First-principles data

orthorhombic BaCu2Te2 (001) surface [Pnma, No. 62] by the study of adsorption in HSE06 (starting from r2SCAN+rVV10's structures) (remark: at this coverage) → O adsorption energy (HSE06) 1.40 eV, S adsorption energy (HSE06) 0.51 eV, ΔΔE_ads(O − S) from HSE06 hybrid DFT 0.886 eV
monoclinic HfSi2O6 [C2/c, No. 15], point defect Ni(i) by r2SCAN meta-GGA → binding energy (BE) of one additional Ni atom -3.55 eV, effective volume of one added nickel atom 6.4 Å³, Δμ_tot of the cell upon incorporation of a single Ni atom 0.00 Bohr magnetons
MnB4 [Pnnm], (101) surface by r2SCAN meta-GGA → H adsorption energy (r2SCAN) -0.67 eV, S adsorption energy (r2SCAN) -1.66 eV, E_ads(H) − E_ads(S) (r2SCAN) 0.98 eV
TiGe [Pnma] by r2SCAN meta-GGA → enthalpy of formation -0.63 eV atom⁻¹
trigonal La2GdO3 (0001) surface [P-3m1, No. 164] by r2SCAN meta-GGA → surface energy per unit area 0.98 J/m²
Cd2SiO4 [Pnma], neutral O vacancy by r2SCAN meta-GGA → ΔM_tot per vacancy 0.00 Bohr magnetons
rock-salt tantalum carbide [Fm-3m, No. 225], Si at infinite dilution by DFT (PBEsol) → solution energy of Si on the C site 3.52 eV, solution energy of Si on the C site at saturation 3.85 eV, change in supercell volume on replacing one carbon atom with silicon 10.8 Å³
rhombohedral Ba4ThO6 [R-3c, No. 167] by r2SCAN meta-GGA → cell volume per atom 20.1 Å3/atom